Compound, Symmetry, Case, Theory, Remark, Formation energy per atom [eV atom⁻¹], expt.
3R-LiTiS2, R-3m, -, PET-OMat-S (machine-learned potential), -, -1.42, -
orthorhombic WGe2O6, "C222, no. 21", -, PBEsol, doubtful: it includes the strain energy of another functional's geometry, -1.49, -
rhombohedral ordered Sn0.5Ge0.5Se0.5Te0.5, "R3m, no. 160", -, PW91, doubtful: it includes the strain energy of another functional's geometry, -0.25, -
tetragonal Ca4CCl4, "I4/mmm, no. 139", -, PBEsol, -, -1.56, -
orthorhombic InB6Sb7, "Fmm2, no. 42", -, PBE+D3, -, 0.89, -
hexagonal CaCdPb, "P-62m, no. 189", -, revPBE, doubtful: it includes the strain energy of another functional's geometry, -0.33, -
monoclinic PdRu3SiGe3, "Pm, no. 6", -, PBEsol, -, -0.41, -
HfSeTe, -, sheet, rVV10, doubtful: it includes the strain energy of another functional's geometry, -0.90, -
trigonal Ba2SrO3, "P-3m1, no. 164", -, PBEsol, -, -2.84, -
orthorhombic HfZr2CN2, "Immm, no. 71", -, r2SCAN, doubtful: it includes the strain energy of another functional's geometry, -1.75, -
KCl, P63/mmc, -, PET-OMAD-S (machine-learned potential), -, -1.94, KCl (Fm-3m): formation enthalpy -2.25 eV/atom (298 K)
rhombohedral ordered Cd0.5Zn0.5SnO3, "R3, no. 146", -, PBE, -, -1.43, -
Bi3SbTe6, R3m, -, rev-vdW-DF2, -, -0.20, -
trigonal PbSi2C3, "P3m1, no. 156", -, r²SCAN+D3(BJ), -, 0.47, -
trigonal VSTe, "P-3m1, no. 164", -, PBE+D3(BJ), -, -0.63, -
Heusler ScCu2In, "Fm-3m, no. 225", -, PBEsol, -, -0.37, -
MoCr3O8, Cmmm, -, PBE, -, -1.95, -
β-Y2Si2O7, "C2/m, no. 12", -, PBE, -, -3.26, -
rhombohedral ordered In0.5Ga0.5Se, "R3m, no. 160", -, r²SCAN+D3(BJ), -, -0.65, -
CdHgBr4, P-4m2, -, PBE+D3, doubtful: it includes the strain energy of another functional's geometry, -0.80, -
cubic Mn3GaN, "Pm-3m, no. 221", -, PBE, -, -0.32, -
orthorhombic ordered PdGe0.25Si0.75, "Cmc2_1, no. 36", -, AM05, -, -0.61, -
trigonal Na2LiClBr2, "P3m1, no. 156", -, PBE, -, -1.70, -
hexagonal PbReO3, "P6_3mc, no. 186", -, vdW-DF-C09, -, -1.29, -